We ran r²SCAN+rVV10 on cubic TbHg(100) on top of rhombohedral AgScO2(01-12) (remark: this method failed a lab check: work of separation) and found that its work of separation is 3.61 J/m².
We ran DFT-r2SCAN on Ca3Lu4O9 (R32) and found that its density is 6.95 g/cm³, its energy above competing phases is 115 meV/atom and its cohesive energy is 6.58 eV/atom.
We ran r²SCAN+rVV10 with HSE06 band edges on a tetragonal AgInSe2(110)/cubic CsF(110) junction and found that its valence offset (film less substrate) is 3.00 eV and its conduction offset (film less substrate) is -3.46 eV.
We ran r²SCAN+rVV10 on Cmcm YGe(010) on Fm-3m Al(110) and found that its work of separation is 2.02 J/m², its shortest distance across is 2.58 Å and its contact potential is -1.63 eV.
When orthorhombic IrGe(011) on top of fcc Cu(100), coincidence cell 4 is calculated with r²SCAN+rVV10, the work of separation is 2.68 J/m², the shortest distance across is 2.25 Å and the contact potential is 0.0895 eV.
When tetragonal BaZrN2(001) on top of monoclinic Ga2O3(100) is calculated with r²SCAN+rVV10, the work of separation is 0.958 J/m², the shortest distance across is 2.02 Å and the interface dipole is -2.83 eV.
When the In0.9375Al0.0625As0.875Sb0.125/In0.6875Al0.0625Ga0.25As0.75Sb0.25 interface on GaSb(001) is calculated with HSE06 + spin-orbit coupling, the hole barrier from the first layer into the second is -0.102 eV and the theoretical first layer's gap is 0.250 eV.
We ran r²SCAN+rVV10 on hexagonal ZnO(10-10) on top of hexagonal GaN(10-10) and found that its work of separation is 3.40 J/m², its shortest distance across is 1.92 Å and its interface dipole is -0.162 eV.
When In2Se3-tet on phosphorene is calculated with r²SCAN+rVV10, the binding energy is 15.1 meV/Å², the spacing is 3.49 Å and the interface dipole is -0.0525 eV.
When P42/mnm TiO2(100) on Fdd2 Sr3P4(010) is calculated with r²SCAN+rVV10 with HSE06 band edges, the valence offset (film less substrate) is -2.40 eV and the conduction offset (film less substrate) is -0.526 eV.
When cubic NiAl(110) on top of orthorhombic LaAsTe(001) is calculated with r²SCAN+rVV10, the shortest distance across is 2.57 Å and the interface dipole is 1.04 eV.
When I41/amd ScVO4(101) on F-43m ZnS(110) is calculated with r²SCAN+rVV10 with HSE06 band edges, the valence offset (film less substrate) is -1.81 eV and the conduction offset (film less substrate) is -1.07 eV.
When hexagonal InN(10-10) on top of cubic NaBr(100), coincidence cell 3 is calculated with r²SCAN+rVV10, the work of separation is 0.506 J/m², the shortest distance across is 2.50 Å and the interface dipole is 0.521 eV.
When cubic Y2O3(110) on top of orthorhombic YAlO3(100), coincidence cell 2 is calculated with r²SCAN+rVV10, the work of separation is 1.81 J/m², the shortest distance across is 2.20 Å and the interface dipole is -1.31 eV.
When Pm-3m HfIr3(100) on Pm-3m Ti3AlN(100) is calculated with r²SCAN+rVV10, the work of separation is 7.27 J/m², the shortest distance across is 2.56 Å and the contact potential is 1.05 eV.
When a tetragonal NaMgAs(001)/trigonal HfS2(0001) junction is calculated with r²SCAN+rVV10 with HSE06 band edges, the valence offset (film less substrate) is 1.44 eV and the conduction offset (film less substrate) is 1.35 eV.